Simulation summary

Within HSE06 ΔSCF on r2SCAN geometries, an O atom (of a hydroxyl; neighbours Ga at 2.02 Å (which has 5 O), Zn at 2.07 Å (5 O), In at 2.23 Å (5 O); H at 0.974 Å; 0.97 Å from the defect) at interstitial H (charge +1; as a hydroxyl; nearest metals Zn at 2.6 Å, Ga at 2.7 Å, In at 2.7 Å, Zn at 2.7 Å and Zn at 2.8 Å) in amorphous phase of InGaZnO₄ (270 K/ps quench) (remark: a learned potential made the glass; without the cell's charged background, about 0.2 eV higher per unit of positive charge) is found to have a core-level O 1s binding-energy shift (relative to its element's mean in the defect-free film) of 1.64 eV.

Within HSE06 ΔSCF, an O atom (bonded to 1 Si at 1.65 Å and 2 Hf at 2.11 to 2.37 Å; 1.6 Å from the defect's centre; 0.1 Å into the amorphous SiO2 from the interface) at an O vacancy with added 2 H (charge +2; 0.1 Å into the monoclinic HfO2 from the interface) in a stack of monoclinic HfO2(001) on amorphous SiO2 (remark: atoms' shifts narrowly missed their lab check; one small model of the interface) is found to have a core-level O 1s binding-energy shift (relative to the same atom without the defect) of 0.99 eV.

Within PBEsol ΔSCF on HSE06 geometries, an O atom (bonded to 2 Si at 1.62 to 1.65 Å with an angle of 139°; 3.3 Å from the defect's centre; 0.6 Å into the amorphous SiO2 from the Si/SiO2 interface at the channel's lower face) at a Si dangling bond (backed by three Si, a centre of the Pb family) (charge 0; spin moment 1 μB; 0.9 Å into the Si from the Si/SiO2 interface at the channel's lower face) in a stack of HfO2/SiO2 on Si(110) (remark: atoms' shifts narrowly missed their lab check; one small model of the interface; the mean of any spin-split line) is found to have a core-level O 1s binding-energy shift (relative to the same atom without the defect) of 0.01 eV.

An O atom (neighbours Zn at 2.03 Å (which has 4 O), In at 2.10 Å (5 O), In at 2.11 Å (6 O), In at 2.17 Å (6 O); 3.94 Å from the defect) at an O vacancy holding one H (charge -1; as H on metal; the missing O was bonded to 1 In and 3 Zn; nearest metals Zn at 1.6 Å, Zn at 1.8 Å, In at 2.0 Å, Zn at 2.2 Å and Zn at 3.1 Å) in amorphous phase of In-Ga-Zn-O with 5:1:6 cation stoichiometry was studied in HSE06 ΔSCF on r2SCAN geometries (remark: not checked against measurements; a learned potential made the glass; it may ionize in a larger cell; metals trap two of the electrons, and in HSE06 such forms are almost never as stable as charge +1; without the cell's charged background, about 0.2 eV higher per unit of positive charge), where its core-level O 1s binding-energy shift (relative to its element's mean in the defect-free film) equals -0.11 eV.

An O atom (of a hydroxyl; neighbours Ga at 1.96 Å (which has 5 O), In at 2.15 Å (6 O); H at 0.995 Å; 1.0 Å from the defect) at interstitial H (charge +1; as a hydroxyl; nearest metals Ga at 2.4 Å, Ga at 2.5 Å, In at 2.5 Å, Ga at 2.8 Å and Ga at 2.9 Å) in amorphous oxide of In and Ga in the atomic ratio 1:5 was studied in LAK ΔSCF on r2SCAN geometries (remark: a learned potential made the glass; without the cell's charged background, about 0.2 eV higher per unit of positive charge), where its core-level O 1s binding-energy shift (relative to its element's mean in the defect-free film) equals 1.49 eV.

An O atom (bonded to 2 Si at 1.71 Å and 1 Ti at 2.19 Å; 2.1 Å into the amorphous SiO2 from the electrode's outer plane) in a stack of TiN(001)/amorphous SiO₂/TiN(001) with an excess of 1.7 O atoms nm⁻² was studied in LAK ΔSCF on r2SCAN geometries (remark: atoms' shifts narrowly missed their lab check; one small model of the interface; the shift's zero is unsure by a few tenths of an eV), where its core-level O 1s binding-energy shift (relative to the mean line 3 to 5.5 Å from the metal in the amorphous SiO2) equals 0.01 eV.

Within HSE06 ΔSCF on r2SCAN geometries, the Sn_Zr defect in monoclinic ZrO₂ (space group P2₁/c, monoclinic) (charge 0, atom: O with 3 Zr at 2.12 to 2.23 Å and 1 Sn at 2.42 Å, 2.4 Å from the defect) (remark: such values missed their lab check) is found to have a core-level O 1s binding-energy shift (relative to the same site in the perfect crystal) of -0.32 eV and a core-level O 1s binding-energy shift (relative to the mean over O's sites in the perfect crystal) of -0.07 eV.

An O atom (bonded to 3 Si at 1.75 to 1.83 Å; 4.5 Å from the defect's centre; 3.3 Å into the amorphous SiO2 from the interface at the Si face (0001) of 4H-SiC) at an O vacancy (charge +2; 5.4 Å into the amorphous SiO2 from the interface at the Si face (0001) of 4H-SiC) in a stack of nitrided SiO2 on the polar faces of 4H-SiC was studied in HSE06 ΔSCF (remark: atoms' shifts narrowly missed their lab check; one small model of the interface; atoms move off their sites), where its core-level O 1s binding-energy shift (relative to the same atom without the defect) equals 2.98 eV.

An O atom (neighbours Ga at 1.90 Å (which has 5 O), In at 2.10 Å (6 O), Zn at 2.11 Å (4 O), Zn at 2.20 Å (4 O); 2.79 Å from the defect) at an O vacancy (charge 0; the missing O was bonded to 1 Ga and 3 Zn; nearest metals Zn at 1.5 Å, Ga at 1.6 Å, Zn at 2.2 Å, Zn at 2.6 Å and Zn at 2.8 Å) in amorphous In-Ga-Zn oxide (In:Ga:Zn = 1:1:4) was studied in HSE06 ΔSCF on r2SCAN geometries (remark: not checked against measurements; a learned potential made the glass; includes a lasting rearrangement of the glass), where its core-level O 1s binding-energy shift (relative to its element's mean in the defect-free film) equals -0.14 eV.

Within LAK ΔSCF on r2SCAN geometries, an O atom (bonded to 2 Hf at 1.91 to 1.97 Å with an angle of 135°; 4.7 Å into the amorphous HfO2 from the electrode's outer plane) in a stack of metal-insulator-metal stack of amorphous HfO₂ and amorphous SiO₂ with TiN(001) electrodes (oxygen excess of 1.7 nm⁻²) (remark: atoms' shifts narrowly missed their lab check; one small model of the interface; the shift's zero is unsure by a few tenths of an eV) is found to have a core-level O 1s binding-energy shift (relative to the mean line 3 to 5.5 Å from the metal in the amorphous HfO2) of -0.41 eV.

An O atom (neighbours Zn at 1.96 Å (which has 4 O), In at 2.17 Å (6 O), In at 2.26 Å (6 O), In at 2.28 Å (6 O)) in amorphous phase of In-Ga-Zn-O with 5:1:3 cation stoichiometry (defect-free, quenched sample 1) was studied in HSE06 ΔSCF on r2SCAN geometries (remark: not checked against measurements; a learned potential made the glass), where its core-level O 1s binding-energy shift (relative to its element's mean in the defect-free film) equals -0.02 eV.

An O atom (bonded to H and C, and to Hf of the surface; donating an H bond to O) of intact adsorbed EtOH on clean monoclinic HfO₂(1̄11) slab (coverage 0.76 per nm²) was studied in HSE06 ΔSCF on r2SCAN+rVV10 geometries (remark: not checked against measurements), where its core-level O 1s binding-energy shift (relative to O bonded to H and C in gaseous EtOH) equals -1.02 eV.

Within HSE06 ΔSCF on r2SCAN+rVV10 geometries, an O atom (in Cl2H2MoO2; bonded to H and Mo; one of 2 alike) of the adsorbed product of the step O-MoCl3(OH)* + H2O → O-MoCl2(OH)2* + HCl (earlier: MoCl5 binds at O-H and loses Cl as HCl, then H2O replaces the grafted group's Cl with OH, releasing HCl) on α-cristobalite SiO₂(101) with 4.9 Q³ silanols/nm² (coverage 0.61 per nm²) (remark: not checked against measurements; the product may have lower forms) is found to have a core-level O 1s binding-energy shift (relative to O bonded to 2 H in gaseous H2O) of -2.17 eV.

An O atom (neighbours Zn at 1.96 Å (which has 5 O), Zn at 2.05 Å (5 O), Zn at 2.05 Å (5 O), In at 2.11 Å (6 O)) in amorphous phase of In-Ga-Zn-O with 1:3:2 cation stoichiometry (defect-free, quenched sample 3) was studied in LAK ΔSCF on r2SCAN geometries (remark: not checked against measurements; a learned potential made the glass), where its core-level O 1s binding-energy shift (relative to its element's mean in the defect-free film) equals -0.47 eV.

The O_As–Si_Ga complex in GaAs (charge +2, atom: O with 1 Si at 1.63 Å and 1 Ga at 1.99 Å, part of the defect) was studied in r2SCAN ΔSCF (remark: such values missed their lab check; one k-point can split like atoms by about 0.3 eV), where its core-level O 1s binding-energy shift (relative to O on As's site at charge +1) equals 0.31 eV, its initial-state part of the O 1s shift (relative to O on As's site at charge +1) equals -0.28 eV and its final-state (screening) part of the O 1s shift (relative to O on As's site at charge +1) equals 0.59 eV.

Within r2SCAN ΔSCF, an O atom (neighbours Zn at 1.96 Å (which has 4 O), In at 2.15 Å (5 O), In at 2.16 Å (6 O), In at 2.25 Å (6 O)) in amorphous phase of In-Ga-Zn-O with 2:1:2 cation stoichiometry (defect-free, quenched sample 4) (remark: not checked against measurements; a learned potential made the glass) is found to have a core-level O 1s binding-energy shift (relative to its element's mean in the defect-free film) of -0.04 eV.

An O atom (bonded to 3 Al at 1.74 to 1.89 Å; 2.5 Å from the defect's centre; 5.1 Å into the amorphous Al2O3 from the interface) at an O vacancy (charge 0; 5.2 Å into the amorphous Al2O3 from the interface) in a stack of bilayer of a-Al₂O₃ on top of a-InGa₃Zn₂O₈ was studied in HSE06 ΔSCF (remark: atoms' shifts narrowly missed their lab check; one small model of the interface), where its core-level O 1s binding-energy shift (relative to the same atom without the defect) equals -0.10 eV.

An O atom (bonded to 1 H at 0.97 Å and 2 Hf at 2.10 to 2.17 Å; bonded to the added H; 1.1 Å into the amorphous HfO2 from the interface) at interstitial H (charge +1; 0.2 Å into the amorphous HfO2 from the interface) in a stack of 1L MoS₂ covered by amorphous HfO₂ was studied in r2SCAN ΔSCF on HSE06+D3(BJ) geometries (remark: atoms' shifts narrowly missed their lab check; one small model of the interface), where its core-level O 1s binding-energy shift (relative to the mean line inside the amorphous HfO2 without the defect) equals 1.62 eV.

Within HSE06 ΔSCF on r2SCAN geometries, an O atom (neighbours Ga at 1.81 Å (which has 4 O), Zn at 1.90 Å (4 O), Zn at 1.91 Å (4 O); 3.33 Å from the defect) at an O vacancy holding one H (charge +1; as H on metal; the missing O was bonded to 3 In and 1 Zn; nearest metals In at 1.9 Å, Zn at 2.0 Å, In at 2.5 Å, In at 3.1 Å and Zn at 3.5 Å) in amorphous phase of In-Ga-Zn-O with 4:2:3 cation stoichiometry (remark: not checked against measurements; a learned potential made the glass; without the cell's charged background, about 0.2 eV higher per unit of positive charge) is found to have a core-level O 1s binding-energy shift (relative to its element's mean in the defect-free film) of -0.12 eV.

An O atom (bonded to 1 Ga at 1.89 Å, 1 Zn at 1.90 Å and 2 In at 2.24 to 2.38 Å; 6.4 Å into the amorphous InGaZnO4 from the interface) in a stack of bilayer of a-HfO₂ on top of a-InGaZnO₄ was studied in r2SCAN ΔSCF on HSE06 geometries (remark: atoms' shifts narrowly missed their lab check; one small model of the interface), where its core-level O 1s binding-energy shift (relative to the mean line inside the amorphous InGaZnO4) equals 0.48 eV.

Within HSE06 ΔSCF, an O atom (bonded to 1 H at 0.98 Å, 1 Al at 1.92 Å and 1 Zn at 2.07 Å; bonded to the added H; 0.1 Å into the amorphous InGaZn4O7 from the interface) at C on O's site with added H (charge +4; spin moment 1 μB; 1.6 Å into the amorphous InGaZn4O7 from the interface) in a stack of bilayer of a-Al₂O₃ on top of a-InGaZn₄O₇ (remark: atoms' shifts narrowly missed their lab check; one small model of the interface; the mean of any spin-split line; includes a wider rearrangement of the stack; a lower structure may be missing) is found to have a core-level O 1s binding-energy shift (relative to the mean line inside the amorphous InGaZn4O7 without the defect) of 2.50 eV.

Within HSE06 ΔSCF, an O atom (bonded to 3 Al at 1.73 to 1.88 Å; 3.7 Å from the defect's centre; 5.4 Å into the amorphous Al2O3 from the interface) at an O vacancy (charge 0; 4.4 Å into the amorphous Al2O3 from the interface) in a stack of bilayer of a-Al₂O₃ on top of a-SiO₂ (remark: atoms' shifts narrowly missed their lab check; one small model of the interface; includes a wider rearrangement of the stack; atoms move off their sites) is found to have a core-level O 1s binding-energy shift (relative to the mean line inside the amorphous Al2O3 without the defect) of -0.39 eV.

Within RPBE ΔSCF on r2SCAN+rVV10 geometries, an O atom (in C2H3O; bonded to C, and to Ta of the surface) of reacted acetic acid (split into C2H3O (on Ta) and OH (on Ta)) on distorted, bare (100) slab of cubic TaN (coverage 0.65 per nm²) (remark: not checked against measurements; the thin slab distorts; the surface is metastable, as it has a lower form; the slab is probably too thin, so it may be 0.4 eV off; other products may be lower) is found to have a core-level O 1s binding-energy shift (relative to O bonded to C in gaseous AcOH, after adding the adsorbate-free surface's work function) of -3.43 eV.

Within HSE06 ΔSCF, an O atom (bonded to 1 H at 0.98 Å and 2 Al at 1.77 to 1.92 Å; bonded to the added H; 2.6 Å into the amorphous Al2O3 from the interface) at interstitial H (charge +1; 1.6 Å into the amorphous Al2O3 from the interface) in a stack of bilayer of a-ZrO₂ on top of a-Al₂O₃ (remark: atoms' shifts narrowly missed their lab check; one small model of the interface) is found to have a core-level O 1s binding-energy shift (relative to the same atom without the defect) of 2.40 eV.

An O atom (of a hydroxyl; neighbours In at 2.09 Å (which has 5 O), Zn at 2.21 Å (5 O), In at 2.24 Å (6 O); H at 1.005 Å; 1.0 Å from the defect) at interstitial H (charge +1; as a hydroxyl; nearest metals In at 2.5 Å, In at 2.7 Å, In at 2.7 Å, Zn at 2.8 Å and Zn at 2.9 Å) in amorphous In-Zn oxide (In:Zn = 1:1) was studied in LAK ΔSCF on r2SCAN geometries (remark: a learned potential made the glass; includes a lasting rearrangement of the glass; without the cell's charged background, about 0.2 eV higher per unit of positive charge), where its core-level O 1s binding-energy shift (relative to its element's mean in the defect-free film) equals 1.58 eV.

An O atom (neighbours Ga at 1.92 Å (which has 5 O), Ga at 1.94 Å (6 O), Ga at 1.96 Å (5 O); 3.09 Å from the defect) at an O vacancy holding one H (charge +1; as H on metal; the missing O was bonded to 3 Ga; nearest metals Ga at 1.7 Å, Ga at 1.8 Å, Ga at 2.4 Å, Ga at 3.0 Å and Ga at 3.1 Å) in amorphous Ga2O3 was studied in r2SCAN ΔSCF (remark: not checked against measurements; a learned potential made the glass; includes a lasting rearrangement of the glass; without the cell's charged background, about 0.2 eV higher per unit of positive charge), where its core-level O 1s binding-energy shift (relative to its element's mean in the defect-free film) equals -1.04 eV.

Within r2SCAN ΔSCF on HSE06 geometries, an O atom (bonded to 2 Si at 1.67 to 1.71 Å and 1 Zn at 2.21 Å; 0.5 Å into the amorphous SiO2 from the interface) in a stack of amorphous SiO2 on amorphous InGaZnO4 (model 2) (remark: atoms' shifts narrowly missed their lab check; one small model of the interface; includes this model's interface dipole) is found to have a core-level O 1s binding-energy shift (relative to the mean line inside the amorphous InGaZnO4) of 2.23 eV.

Within RPBE ΔSCF on r2SCAN+rVV10 geometries, an O atom (in OH; bonded to H, and to 2 Al and Ni of the surface; one of 2 alike) of reacted H2O2 (split into 2 × OH (on Al and Ni)) on clean NiAl(110) slab (coverage 1.08 per nm²) (remark: not checked against measurements; other products may be lower) is found to have a core-level O 1s binding-energy shift (relative to O bonded to H and O in gaseous H2O2, after adding the adsorbate-free surface's work function) of -3.67 eV.

Within PBEsol ΔSCF on r2SCAN+rVV10 geometries, an O atom (in C5CrO5; bonded to C; one of 4 alike) of reacted Cr(CO)6 (split into C5CrO5 (on Ni and Si) and CO (on Ni)) on bare NiSi(010), in the setting Pnma, whose b is the shortest axis (coverage 0.89 per nm²) (remark: not checked against measurements; the thin slab distorts; the surface is metastable, as it has a lower form; other products may be lower) is found to have a core-level O 1s binding-energy shift (relative to O bonded to C in gaseous Cr(CO)6, after adding the adsorbate-free surface's work function) of -2.63 eV.

Within LAK ΔSCF on r2SCAN geometries, an O atom (of a hydroxyl; neighbours Ga at 1.97 Å (which has 5 O), Ga at 2.03 Å (5 O); H at 0.976 Å; 0.98 Å from the defect) at interstitial H (charge +1; as a hydroxyl; nearest metals Ga at 2.5 Å, Ga at 2.5 Å, Ga at 2.7 Å, Ga at 2.7 Å and Ga at 2.8 Å) in amorphous In-Ga-Zn oxide (In:Ga:Zn = 1:4:1) (remark: a learned potential made the glass; without the cell's charged background, about 0.2 eV higher per unit of positive charge) is found to have a core-level O 1s binding-energy shift (relative to its element's mean in the defect-free film) of 1.65 eV.

An O atom (bonded to 1 Al at 1.77 Å and 2 Hf at 2.12 to 2.16 Å; bonded to the added Al; 2.1 Å into the amorphous HfO2 from the electrode's outer plane) at Al on Ti's site (0.9 Å outside the electrode's outer plane) in a stack of TiN(001)/amorphous HfO₂/TiN(001) with an excess of 5.2 O atoms nm⁻² was studied in LAK ΔSCF on r2SCAN geometries (remark: atoms' shifts narrowly missed their lab check; one small model of the interface; the stack has a lower, rebuilt form; includes a wider rearrangement of the stack; atoms move off their sites; the shift's zero is unsure by a few tenths of an eV), where its core-level O 1s binding-energy shift (relative to the mean line 3 to 5.5 Å from the metal in the amorphous HfO2 without the defect) equals 0.08 eV.

Within r2SCAN ΔSCF on HSE06 geometries, an O atom (bonded to 1 Zn at 1.89 Å and 2 In at 2.02 to 2.03 Å; 7.1 Å into the amorphous In3GaZn2O8 from the interface) in a stack of bilayer of a-Al₂O₃ on top of a-In₃GaZn₂O₈ (remark: atoms' shifts narrowly missed their lab check; one small model of the interface) is found to have a core-level O 1s binding-energy shift (relative to the mean line inside the amorphous In3GaZn2O8) of -1.04 eV.